Simulation summary

Na2BiSbO6 [R3], (0001)-plane biaxial strain: -0.5% | DFT (r2SCAN) | out-of-plane strain normal to (0001) 0.332 %
Hf2Ti2C3N [R-3m], (0001)-plane biaxial strain: -1% | DFT (PBEsol) | out-of-plane strain normal to (0001) 0.525 %
wurtzite AlN [P63mc], -0.75% biaxial strain in the (0001) plane | DFT (PBE) | out-of-plane strain normal to (0001) 0.405 %
ScGe2SbTe5 [P3m1], (0001)-plane biaxial strain: -3% | rev-vdW-DF2 | out-of-plane strain normal to (0001) 2.408 %
RuCo2Ni2Si10 [R-3m], (0001)-plane biaxial strain: +2% | DFT (PBE) | out-of-plane strain normal to (0001) -1.477 %
Ti6BSi2 [P-62m], (0001)-plane biaxial strain: +3% | DFT (PBE) | out-of-plane strain normal to (0001) -2.399 %
TaWCo6 [P-6m2], -0.75% biaxial strain in the (0001) plane | DFT-LDA | out-of-plane strain normal to (0001) 0.494 %
Al3PAsSb [P3m1], (0001)-plane biaxial strain: -3% | DFT (r2SCAN) | out-of-plane strain normal to (0001) 1.523 %
NdLa [R-3m], (0001)-plane biaxial strain: -1.5% | DFT (PBE) | out-of-plane strain normal to (0001) 0.566 %
ScInGaAlO6 [R3], -1.5% biaxial strain in the (0001) plane | DFT (PBEsol) | out-of-plane strain normal to (0001) 1.316 %
Ga4Te2SeS [P3m1], -1.2% biaxial strain in the (0001) plane | PBE+D3(BJ) | out-of-plane strain normal to (0001) 0.931 %
In4GaBi5 [R3m], +2.25% biaxial strain in the (0001) plane | DFT (PBE) | out-of-plane strain normal to (0001) -1.610 %
Sc2Ta2Al3 [P6/mmm], (0001)-plane biaxial strain: -1% | DFT (PBEsol) | out-of-plane strain normal to (0001) 0.445 %
In2SeS [P-6m2], (0001)-plane biaxial strain: +2% | r2SCAN+D3(BJ) | out-of-plane strain normal to (0001) -1.458 %
WSnSe4 [P-6m2], -1.2% biaxial strain in the (0001) plane | rev-vdW-DF2 | out-of-plane strain normal to (0001) 1.038 %
Ga2SbAs [P3m1], (0001)-plane biaxial strain: +3% | DFT (PBE) | out-of-plane strain normal to (0001) -1.289 %
RuCo [P3m1], (0001)-plane biaxial strain: +2% | DFT (PBEsol) | out-of-plane strain normal to (0001) -1.289 %
GaAlN2 [P3m1], -2% biaxial strain in the (0001) plane | DFT (PBEsol) | out-of-plane strain normal to (0001) 1.008 %
Co3Pd2Ni2 [R3m], (0001)-plane biaxial strain: +1.6% | DFT (PBE) | out-of-plane strain normal to (0001) -1.063 %
GaSc3O6 [R3], -2% biaxial strain in the (0001) plane | DFT (r2SCAN) | out-of-plane strain normal to (0001) 1.879 %
KNaCl2 [P-3m1], (0001)-plane biaxial strain: +1.5% | DFT (PBE) | out-of-plane strain normal to (0001) -0.688 %
AlB2-type NbB2, (0001)-plane biaxial strain: +2.4% | DFT (PBEsol) | out-of-plane strain normal to (0001) -1.771 %
CsMnI3 [P63/mmc], +3% biaxial strain in the (0001) plane | DFT (r2SCAN) | out-of-plane strain normal to (0001) -0.752 %
NbSbBr [P-6m2], (0001)-plane biaxial strain: +0.5% | rev-vdW-DF2 | out-of-plane strain normal to (0001) -0.367 %
trigonal Te [P3121], +1.5% biaxial strain in the (0001) plane | PBE+D3(BJ) | out-of-plane strain normal to (0001) -1.143 %
Mg4GeSiO8 [P3m1], (0001)-plane biaxial strain: +3% | DFT (PBE) | out-of-plane strain normal to (0001) -1.052 %
Zn2SnSiO6 [R3], (0001)-plane biaxial strain: +2.4% | DFT (PBEsol) | out-of-plane strain normal to (0001) -1.579 %
β-GaSe [P63/mmc], (0001)-plane biaxial strain: -0.8% | PBE+D3(BJ) | out-of-plane strain normal to (0001) 0.415 %
PdTeSe [P3m1], (0001)-plane biaxial strain: -1.5% | PBE+D3(BJ) | out-of-plane strain normal to (0001) 1.782 %
Sn2SSe3 [P-3m1], (0001)-plane biaxial strain: -1.5% | PBE+D3(BJ) | out-of-plane strain normal to (0001) 1.486 %
Zn2SnGeO6 [R3], +2% biaxial strain in the (0001) plane | DFT (PBE) | out-of-plane strain normal to (0001) -1.609 %
TiTaW2Mo4 [R-3m], -0.5% biaxial strain in the (0001) plane | DFT (PBEsol) | out-of-plane strain normal to (0001) 0.567 %